DFT results

When interstitial hydrogen near the interface between amorphous HfO₂ and monolayer MoS₂ (0.2 Å into the amorphous HfO2 from interface 1, bonded to 1 O at charge +1, bonded to 1 Hf at charge -1) is calculated with HISS (remark: one site in one model; shallow levels aren't counted), the most stable charge state from VBM to CBM of ML MoS₂ is 1 e.
We ran optB88-vdW//rev-vdW-DF2 on the reaction cyclo[C(CHC)CH(O)CHCHCHCH]* → cyclo[C(CHC)CH(O)CHCCHCH]* + H* on Ru(10-11) (remark: the same calculation in rev-vdW-DF2 missed its lab check) and found that its Ea from the adsorbed reactant is 0.71 eV.
When a shorted capacitor of tetragonal (P4mm) PbTiO3 (001) between SrO-ended SrRuO3(001) electrodes (17 cation planes thick, ending in TiO2, at -2% biaxial strain, cubic perovskite SrRuO3 strained to fit the film, abrupt single-domain model, planes counted from the interface that the polarization points away from) is calculated with r2SCAN+rVV10 (remark: not checked against measurements), the out-of-plane polar cation–anion displacement in cation layer 7 is 0.30 Å, the out-of-plane polar cation–anion displacement in cation layer 8 is 0.34 Å, the out-of-plane polar cation–anion displacement in cation layer 9 is 0.30 Å, the out-of-plane polar cation–anion displacement in cation layer 10 is 0.34 Å, the out-of-plane polar cation–anion displacement in cation layer 11 is 0.30 Å and the out-of-plane polar cation–anion displacement in cation layer 12 is 0.34 Å.
We ran r2SCAN on HSE06 geometries on the Sn(Si)-Cᵢ complex in Si (charge +1, spin 1/2, about Cs symmetry, nucleus: Si with 1 C at 1.83 Å, 3 Si at 2.33 to 2.65 Å and 1 Sn at 2.70 Å, 1.83 Å from the atom with the most spin) (remark: sensitive to the k-mesh; rough, as it's sensitive to the k-mesh; the isotropic part lacks core polarization) and found that its ²⁹Si Fermi contact term is 35.8 MHz and its ²⁹Si anisotropic hyperfine parameter b (with A∥ = a + 2b) is -0.94 MHz.
When IrSi (space group Pnma) (0.2 at.% excess Si) is calculated with PBEsol + transition-state theory with r2SCAN vibrations (remark: the same calculation in r2SCAN missed its lab check on diffusion in compounds; the perfect crystal would probably distort at 0 K; a lower path may exist; the crystal distorts easily, so it may depend on the cell; may not be converged with the cell's size), the Arrhenius activation energy of the b-axis net-transport diffusion coefficient (not the tracer one) of Ir at 300 °C is 2.63 eV, the log10 of the mass-transport (non-tracer) diffusion coefficient of Ir along the b axis in cm²/s at 100 °C is -41.9, the log10 of the mass-transport (non-tracer) diffusion coefficient of Ir along the b axis in cm²/s at 300 °C is -29.5 and the log10 of the mass-transport (non-tracer) diffusion coefficient of Ir along the b axis in cm²/s at 400 °C is -26.1.
When the gas-phase ligand exchange TiBr4 + Al(CH3)2Cl → TiBr3Cl + Al(CH3)2Br is calculated with collision-limit rate theory on PBE0-D3(BJ)//ωB97X-D3(BJ) (remark: not checked against measurements; no saddle was found, and the real rate may be far lower), the upper bound on log10(k∞/cm³ molecule⁻¹ s⁻¹) at 100 °C is -9.7, the upper bound on log10(k∞/cm³ molecule⁻¹ s⁻¹) at 200 °C is -9.6, the upper bound on log10(k∞/cm³ molecule⁻¹ s⁻¹) at 300 °C is -9.6 and the upper bound on log10(k∞/cm³ molecule⁻¹ s⁻¹) at 400 °C is -9.5.
We ran ωB97M-V//r2SCAN+rVV10 on H2O adsorbed on a full inhibitor layer of (dimethylamino)trimethylsilane (bound by SiMe3(NMe2) + H* → SiC3H9* + C2H7N; 0.7 per nm²) on methyl-terminated amorphous SiO₂ with residual OH (2.8 Si-CH₃ and 1.4 OH per nm²), a model of SiOCH (1.45 nm² cell) (remark: r2SCAN+rVV10 missed its lab check on layers' densities and losses; one patch of a glass that a learned potential made; the slab may have a lower form) and found that its molecular adsorption energy (negative if bound) is -0.32 eV.
When the reaction HfCl4 → HfCl3* + Cl* on OH-terminated amorphous InGaZnO₄ (6.9 OH nm⁻²) (1.16 nm² cell, gas at 10 Pa) is calculated with transition-state theory on HSE06-D3(BJ)//r2SCAN+rVV10 (remark: r2SCAN+rVV10 missed its lab check on sticking probabilities; a lower path may exist; an unconfirmed saddle; includes a rearrangement of the surface; one patch of a glass that a learned potential made; other bonds change too; the adsorbed molecule has a nearly broken bond; the slab has a lower form; with estimated vibrations), the Arrhenius activation energy of the surface reaction starting from the adsorbed state at 250 °C is 1.52 eV, the log10 of the surface reaction rate constant relative to the adsorbed state, k in s⁻¹, T = 250 °C is -1.8 and the lg(rf / s⁻¹) per site, reverse reaction excluded, T = 250 °C is -1.8.
We ran PBEsol on r2SCAN geometries on glide on (111) with slip vector 1/2[11̄0] in GaP (space group F4̄3m) (in the shuffle set) (remark: not checked against measurements) and found that its γ_usf with in-plane atomic positions held fixed and relaxation along the plane normal is 1381 mJ/m².
When gaseous WFCl5 (name: pentachlorofluorotungsten) is calculated with ωB97X-D3(BJ), the Hirshfeld atomic charge of W is 0.63 e, the Hirshfeld atomic charge of F is -0.17 e, the algebraically smallest Hirshfeld charge of an individual chlorine atom is -0.10 e and the highest net charge on an individual chlorine atom from Hirshfeld population analysis is -0.09 e.
We ran LDA on anatase-type TiO₂ ((112) film at -2% biaxial strain, space group C2/c) (remark: not checked against measurements) and found that its strain energy referenced to the fully relaxed, stress-free cell is 18.8 meV per formula unit and its mean of the two in-plane principal stresses (tension taken as positive) is -4.6 GPa.
We ran r2SCAN + T-matrix and Boltzmann transport on the Si(Al) defect in AlN (charge +1, no free-carrier scattering, 1e20 defects/cm³, 300 K, relaxation-time approximation) (remark: this method missed its lab check on dopants that give free carriers; the defect's scattering is probably a little low) and found that its phonon frequency f_50 at 50% of the accumulated κph is 4.8 THz and its Λph at 50% cumulative κph is 330 nm.
When bond scission in MoO(HCl)NCl₂* to give MoONCl₂* and HCl* on a β-Mo₂N(001) slab terminated by Mo and N atoms is calculated with r2SCAN+rVV10//rev-vdW-DF2 (remark: the same calculation in rev-vdW-DF2 missed its lab check; the surface itself rearranges; only an estimate, as no saddle converged), the Ea from the adsorbed reactant is 3.03 eV.
When Al(C2H5)2(acac) adsorbed on Al/Ir-terminated IrAl(110) (acac: acetylacetonate) is calculated with optB88-vdW//rev-vdW-DF2 (remark: the same calculation in rev-vdW-DF2 missed its lab check on binding energies; a bond is so stretched that an adsorbate may be little more than its pieces), the harmonic Gibbs free energy of adsorption at 10 Pa and 200 °C is -0.06 eV, the harmonic Gibbs free energy of adsorption at 10 Pa and 300 °C is 0.32 eV and the harmonic Gibbs free energy of adsorption at 10 Pa and 400 °C is 0.70 eV.
We ran DD-PBE0 on HSE06 geometries on the N(C)-Fᵢ complex in 4H-SiC (4H polytype, charge +1, spin 1/2, on the quasi-cubic site of C, about Cs symmetry, nucleus: Si with 4 C at 1.87 to 1.91 Å, 2.44 Å from the atom with the most spin) (remark: this charge is never the stable one) and found that its net spin within the atom's Voronoi cell is 0.001 electrons.
When an O atom (bonded to 3 Ga; 3.35 Å from the defect) at interstitial H (charge +1; as a hydroxyl; nearest metals Ga at 2.3 Å, Ga at 2.3 Å, Ga at 2.5 Å, Ga at 2.9 Å and In at 3.2 Å) in amorphous In-Ga oxide (In:Ga = 1:1) is calculated with HSE06 on r2SCAN geometries (remark: such values missed their lab check; a learned potential made the glass), the oxygen-17 quadrupolar coupling C_Q is 5.75 MHz.
We ran HSE06 ΔSCF on r2SCAN+rVV10 geometries on an O atom (in ClMoO2; bonded to Mo; one of 2 alike) of the adsorbed product of the step O-H* + MoO2Cl2 → O-MoO2Cl* + HCl on germanium (100) surface (2×1) whose dimers each carry one hydrogen atom and one OH group, with all the groups on the same side of the row (coverage 0.78 per nm²) (remark: not checked against measurements; the product may have lower forms; less sure, as electrons probably drifted into a level that the hole pulls down) and found that its O 1s core-level shift with respect to Mo-bound O in gaseous MoO₂Cl₂ is -3.11 eV.
We ran ωB97M-V//ωB97X-D3(BJ) on the gas-phase dissociation InMe(dmp)⁺ → InMe + dmp⁺ (rearranged) (dmp: 3-dimethylaminopropyl) (remark: not checked against measurements) and found that its reaction energy for dissociation at 0 K is 1.58 eV.
We ran HSE06 + Boltzmann transport with a constant relaxation time on LiIrB (space group Fddd) (r2SCAN structure, axes a < b < c) (remark: the same calculation in r2SCAN missed its lab check on Hall coefficients for a constant mean free path) and found that its ordinary Hall effect (OHE) coefficient in a weak a-axis magnetic field at 295 K (negative for electrons) is 13.9 ×10⁻¹⁰ m³/C, its low-field ordinary Hall constant at 295 K for a field applied along the b direction (positive if hole-like) is 16.1 ×10⁻¹⁰ m³/C, its normal Hall coefficient at 295 K in a weak magnetic field parallel to c (negative for n-type conduction) is -28.4 ×10⁻¹⁰ m³/C and its orientationally averaged weak-field ordinary Hall coefficient at 295 K is 0.528 ×10⁻¹⁰ m³/C.
We ran r2SCAN on HSE06 geometries on As on Al's site in α-Al2O3 (space group R-3c) (charge -1, spin 1/2, about C3 symmetry, nucleus: Al with 6 O at 1.87 to 1.98 Å, 3.19 Å from the atom with the most spin) and found that its ²⁷Al nuclear quadrupole coupling constant (NQCC) is 2.23 MHz and its net spin within the atom's Voronoi cell is 0.009 electrons.
We ran CCSD(T)//ωB97X-D3(BJ) on the gas-phase formation of SiHClI₂ and H₂ from SiH₂I₂ and HCl by protonolysis (remark: the same calculation in ωB97M-V missed its lab check on activation energies; its basis overbinds saddles with such heavy atoms, so the barrier is probably too low) and found that its enthalpy of activation at 298 K (singlet pathway, from separated reactants) is 164.6 kJ mol⁻¹.
When a Ga atom (neighbours O at 1.84, 1.84, 1.87 and 1.87 Å; nearest metal Zn at 2.86 Å; 3.72 Å from the defect) at interstitial H (charge +1; as a hydroxyl; nearest metals Zn at 2.3 Å, Zn at 2.3 Å, Zn at 2.5 Å, In at 2.6 Å and In at 2.7 Å) in a-In–Ga–Zn–O with cation ratio In:Ga:Zn = 3:1:2 is calculated with HSE06 ΔSCF on r2SCAN geometries (remark: not checked against measurements; a learned potential made the glass; without the cell's charged background, about 0.2 eV higher per unit of positive charge), the XPS chemical shift ΔEb of the Ga 2p level relative to its mean in the defect-free film is -0.03 eV.
When tetrakis(dimethylamido)hafnium adsorbed on a full inhibitor layer of hexamethyldisilazane (bound by SiMe3(NHSiMe3) + H* → SiC3H9* + SiC3H11N; 2.5 per nm²) on OH-terminated amorphous HfO₂ (6.7 OH nm⁻²) (1.19 nm² cell) is calculated with transition-state theory on r2SCAN+rVV10 (remark: not checked against measurements; one patch of a glass that a learned potential made; with estimated vibrations), the Arrhenius activation energy of molecular desorption at 250 °C is 0.70 eV, the log10(ν_des / s⁻¹) for desorption of the intact molecule at 250 °C is 19.1, the log10 of the molecular desorption rate constant in s⁻¹ at 150 °C is 10.7 and the log10 of the molecular desorption rate constant in s⁻¹ at 250 °C is 12.4.
When a Si dangling bond (backed by two Si and one O) with Al in place of the Si near the interface of HfO2/SiO2 on Si(001) (0.6 Å into the Si from interface 1, the upper (001) face of Si against SiO2) is calculated with HISS (remark: one site in one model; shallow levels aren't counted), the single stable charge state over the full range of EF in the Si gap is 0.00 e.